formula & symmetry & case & functional & remark & net spin moment [μB per atom] \\
\hline
VTeSe & P3m1 & - & DFT (LDA) & - & 0.00 \\
Ni$_{3}$Fe$_{2}$Ru & P4/mmm & (110) surface, 5.3 Å thick layer & DFT-PBEsol & - & 1.23 \\
Sm & R-3m & (0001) surface, 6.1 Å film & DFT-PBE & doubtful & 6.53 \\
L12 FeNi3 & Pm-3m & (111) surface, 4.0 Å film & DFT-r2SCAN & - & 1.35 \\
B2 NiMn & Pm-3m & - & WC & - & 2.17 \\
NiPd & R$\bar{3}$m & (10$\bar{1}$0) surface, 4.6 Å thick layer & DFT (LDA) & - & 0.58 \\
EuTe & Fm-3m & (001) surface, 6.4 Å film & DFT-PBEsol & - & 3.50 \\
EuGe$_{2}$ & P6/mmm & - & DFT-PBE & - & 2.29 \\